Compound, Space group, Case, Method, Remark, Result, measured
Ti, P6_3/mmc, "P randomly substituted for Ti, concentration of 6.2 per 100 host sites, no thermal vibrations, isotropic average", r2SCAN + Kubo-Greenwood on PBEsol geometries, "not checked against measurements; many defects may have changed form on relaxing; a cell changed shape, which a film might not allow", residual resistivity 161 μΩ cm; residual resistivity per defect concentration 26 μΩ cm per % of sites, -
tetragonal rutile SnO2, -, F interstitial, DD-RSH-CAM, a lower state may be missing; a further charge may be stable; this method missed its lab check, lowest stable charge -1 e, -
bare C54-TiSi2(001), -, "reaction HfCl4 → HfCl3* + Cl* at a full inhibitor layer of aniline (bound by aniline → C6H6N* + H*; 4.5 per nm²), less one molecule per cell,, 1.57 nm² cell", rev-vdW-DF2//r2SCAN+rVV10, "not checked against measurements; from a constrained structure, not a true saddle; the inhibitors move aside, over an unknown barrier; the slab has a lower form; the top may be a constrained point on the way into the layer", "transition-state energy (relative to the separated reactants) 0.05 eV; shift of the transition-state energy by the inhibitor (inhibited less uninhibited surface, each at its best site) 3.27 eV", -
zinc-blende SiGe, F-43m, "vacancy of Si, an ordered alloy, net spin 3 μB at charge -1 and 2 μB at charge -2", DD-r2SCAN, the spin is unsure, transition level above valence band (-1/-2) 0.85 eV; transition level below conduction band (-1/-2) 0.25 eV, -
"Si (001) (2×1 phase, H-capped elsewhere)", -, "band of the symmetric Si-H stretch of SiH3 bonded to Ge (2 modes per cell) at the reacting site after the step Si2H6(g) → SiH3* + SiH3* (at neighbouring atoms of two dimers in one row (bare Ge and bare Ge)), lateral cell size 2.4 nm²", r2SCAN+rVV10, the product may have lower forms, harmonic wavenumber of the band's lowest mode 2196 cm-1; harmonic wavenumber of the band's highest mode 2200 cm-1, -
o-HfO2, Pca2_1, "Hf vacancy, net spin moment: 1 μB for charge -3, 0 μB for charge -4, metastable defect configuration for charge -4", r2SCAN, one charge is never the lowest (negative U); such values missed their lab check, emission width at 0 K (electron capture at charge -3) 0.58 eV, -
SiH2SiH2* ⟶ 2 SiH2* on tetragonal MoSi2(112) with Si termination, -, -, harmonic transition-state theory on RPBE//rev-vdW-DF2, -, "log10 of the forward rate constant in s⁻¹ (200 °C) 0.1; log10 of the forward rate constant in s⁻¹ (300 °C) 2.2; log10 of the forward rate constant in s⁻¹ (400 °C) 3.7; log10 of the backward rate constant in s⁻¹ (300 °C, per site at unit coverages) 3.2", -
2H-WS2, P6_3/mmc, Mn substituting for W, DD-RSH-CAM, this method missed its lab check on levels, zero phonon line (electron capture at charge 0) 1.16 eV; relaxation energy (electron capture at charge 0) 0.14 eV; mean phonon energy (electron capture at charge 0) 18 meV; lower bound on the Huang Rhys factor (electron capture at charge 0) 7.6; classical barrier to nonradiative capture (electron capture at charge 0) 1.84 eV; emission peak if radiative (electron capture at charge 0) 1.02 eV, -
the reaction Rh(CH2CHCH2)(CO)2* + O* → Rh(CO)2* + CH2CHCH2O* on Rh(111), -, -, r2SCAN+rVV10//rev-vdW-DF2, "the same calculation in rev-vdW-DF2 missed its lab check; the saddle is only one stage's, and another may be higher; DFT didn't follow the whole path; the slab's lower magnetic state isn't used", activation barrier from the separately adsorbed reactants 1.74 eV, -
hcp Os, -, -, RPBE, not checked against measurements, electron-phonon coupling constant λ 0.433; transport electron-phonon coupling constant λ_tr (along a) 0.503; transport electron-phonon coupling constant λ_tr (along c) 0.466; logarithmic average phonon energy ω_log 18.9 meV, "electron–phonon coupling constant = 0.39 (empirical, from tunnelling, Tc and specific heat)"
amorphous InGaZnO4 (cooled at 3 K/ps), -, "O atom (neighbours Zn at 1.92 Å (which has 4 O), Zn at 1.96 Å (4 O), In at 2.27 Å (5 O), In at 2.27 Å (6 O); 2.49 Å from the defect) at an O vacancy (charge +2; the missing O was bonded to 2 In and 1 Zn; nearest metals In at 2.2 Å, Zn at 2.5 Å, Ga at 2.9 Å, In at 3.4 Å and Zn at 3.5 Å)", LAK with a full core hole on r2SCAN geometries, such values missed their lab check; a learned potential made the glass, shift of the onset of the O K-edge absorption (relative to the same atom without the defect) 0.00 eV; shift of the centroid of the O K-edge absorption (relative to the same atom without the defect) -0.11 eV, -
unimolecular decomposition of CH2F(g) to CH2(g) and F(g), -, -, CCSD(T)//ωB97X-D3(BJ), not checked against measurements, bond dissociation energy at 0 K 5.08 eV, -
NiSi (nickel silicide), Pnma, "defect complex of Al_Si with off-centre O_Ni, MnP-type host, 96 lattice sites per supercell, solutes separated by 4.46 Å and their sites by 3.75 Å, no host atom adjacent to both, O next to 3 Si atoms", RPBE on rescaled r2SCAN geometries, not checked against measurements; may include binding to the vacancy beside O, binding energy (positive if they attract) 0.063 eV, -
gaseous SiF4(NMe3), -, -, PBE0-D3(BJ), -, Si-F distance (centre to ligand) 1.598 Å; Si-N distance (centre to ligand) 2.113 Å; intrinsic atomic orbital charge on the central Si 2.02 e; Bader charge on the central Si 3.33 e, -
amorphous Al2O3 with 7.2 OH per nm², -, "tetrakis(dimethylamido)molybdenum adsorbed on a full inhibitor layer of (dimethylamino)trimethylsilane (bound by SiMe3(NMe2) + H* → SiC3H9* + C2H7N; 2.7 per nm²), less one molecule per cell,, 1.11 nm² cell", transition-state theory on optB88-vdW//r2SCAN+rVV10, not checked against measurements; one patch of a glass that a learned potential made; the slab has a lower form; with estimated vibrations, Arrhenius activation energy of molecular desorption (250 °C) 1.07 eV; log10 of the rate constant of molecular desorption in s⁻¹ (150 °C) 5.9; log10 of the rate constant of molecular desorption in s⁻¹ (250 °C) 8.3; log10 of the rate constant of molecular desorption in s⁻¹ (350 °C) 10.0, -
the reaction CCCHCC* → CCHCC* + C* on Ru(10-11), -, -, rev-vdW-DF2, -, C-C distance in the transition state (breaking bond) 1.92 Å; magnitude of the transition state's imaginary frequency (rigid slab) 320 cm-1; net Bader charge on the adsorbate in the transition state -1.66 e; zero-point correction to the forward barrier -0.05 eV, -
surface reaction WCl2_ads → WCl_ads + Cl_ads on single-crystal W(110), -, -, RPBE//rev-vdW-DF2, -, activation barrier from the adsorbed reactant 0.79 eV, -
Ir, Fm-3m, substitutional Te solute on the Ir site at a coherent (111) twin boundary, r2SCAN, not checked against measurements, "segregation energy (on the site nearest the fault plane, negative if bound) -0.106 eV; segregation energy (on the lowest site near the fault, negative if bound) -0.117 eV", -
"B-doped Si3Ge (P-4m2, 0.694% of Si sites substituted, 2.5×10²⁰ cm⁻³)", -, "ordered alloy, periodic array of neutral dopants, site beside 4 Si, at the undoped r2SCAN lattice, site symmetry -42m, no spin-orbit coupling", LAK on r2SCAN geometries, "the same calculation in HSE06 missed its lab check; another form is close in energy, and other methods may prefer it", optical effective mass along c (undoped host with as many holes in rigid bands) 0.330 m_e; optical effective mass perpendicular to c (undoped host with as many holes in rigid bands) 0.332 m_e, -
amorphous Ga2O3, -, "Ga atom (bonded to 5 O; 2.57 Å from the defect) at interstitial H (charge +1; as a hydroxyl; nearest metals Ga at 2.2 Å, Ga at 2.3 Å, Ga at 2.6 Å, Ga at 2.9 Å and Ga at 2.9 Å)", LAK on r2SCAN geometries, such values missed their lab check; a learned potential made the glass; includes a lasting rearrangement of the glass, quadrupole coupling C_Q of ⁷¹Ga 14.3 MHz, -
reaction Rh(acac)3* → Rh(CH3C(O)CHC(CH2)O)(acac)2* + H* on Si-terminated MnP-type RhSi(011) (axes b < a < c), -, acac: acetylacetonate, r2SCAN+rVV10//rev-vdW-DF2, "the same calculation in rev-vdW-DF2 missed its lab check; the barrier may be too low, as DFT didn't follow the whole path", activation barrier from the adsorbed reactant 0.82 eV; energy of the transition state relative to the gas-phase reactant -1.28 eV, -
I atom loss from gas-phase MnI(CO)5⁻ to give Mn(CO)5⁻, -, -, ωB97M-V//ωB97X-D3(BJ), not checked against measurements; far from the other functionals; the double hybrid and the other functionals disagree, dissociation energy at 0 K 1.55 eV, -
"bare buckled-dimer Ge(100), p(2×2) cell, following nitrogen adsorption to 6.3 × 10¹⁴ cm⁻²", -, "removal of one surface atom as Ge(g), lateral cell area of 1.28 nm²", rev-vdW-DF2//r2SCAN+rVV10, "not checked against measurements; a rebuilt layer, which a real surface needn't reach; an upper bound", "removal energy (at the easiest site found, with any ligands taken from the surface) 5.10 eV", -
gas-phase dissociative electron attachment e⁻ + P(OEt) → P + OEt⁻, -, -, CCSD(T)//ωB97X-D3(BJ), not checked against measurements, thermochemical threshold energy at 0 K 1.55 eV, -